Computed values

r2SCAN meta-GGA gives TiWRuAl (F-43m, No. 216) (remark: doubtful: the cell is unstable against strain in DFT) a C11 of 184.1 GPa, a C12 of 222.7 GPa and a C44 of 30.07 GPa. DFT (PBEsol) predicts that NbW3 (Pm-3m, No. 221) (remark: doubtful: the cell is unstable against strain in DFT) has a C11 of -47.30 GPa, a C12 of 418.6 GPa and a C44 of -198.5 GPa. SevenNet-l3i5 (machine-learned potential) predicts that MgZnSe2 (R-3m, No. 166) has a C11 of 99.85 GPa, a C12 of 65.04 GPa, a C13 of 43.34 GPa, a C33 of 115.5 GPa and a C44 of 9.39 GPa. GFN1-xTB (tight binding) predicts that W7Ta (P-4m2, No. 115) has a C11 of 702.9 GPa, a C12 of 100.2 GPa, a C13 of 100.1 GPa, a C33 of 731.5 GPa and a C44 of 0.15 GPa. DFT (PBEsol) predicts that BaB2H2 (P-3m1, No. 164) (remark: doubtful: the cell is unstable against strain in DFT) has a C11 of 1.52 GPa, a C12 of 171.0 GPa, a C13 of 70.84 GPa, a C33 of 167.5 GPa and a C44 of 91.29 GPa. DFT (PBEsol) gives Ag2S (Pn-3m) a C11 of 54.59 GPa, a C12 of 54.67 GPa and a C44 of -1.63 GPa. SevenNet-l3i5 (machine-learned potential) gives Mo2TaC2N (P-3m1) a C11 of 375.9 GPa, a C12 of 229.6 GPa, a C13 of 250.5 GPa, a C33 of 368.7 GPa and a C44 of 0.25 GPa. DFT (PBEsol) gives HfTiSi (F-43m, No. 216) (remark: doubtful: the cell is unstable against strain in DFT) a C11 of 60.37 GPa, a C12 of 93.13 GPa and a C44 of -21.30 GPa.